First-principles data

According to revPBE, rock-salt SiC (remark: doubtful: it includes the strain energy of another functional's geometry) has a total energy with respect to the P63mc structure (form 1) of 750.5 meV/atom.
At the LDA level, 4H-ZnS in P63mc (P63mc configuration 2 prior to optimization) (remark: doubtful: it includes the strain energy of another functional's geometry) shows a total energy with respect to the P63mc structure (form 1) of 1.08 meV/atom.
At the PBEsol level, ZrC in R3m shows a total energy with respect to the P63mc structure (form 1) of 19.52 meV/atom.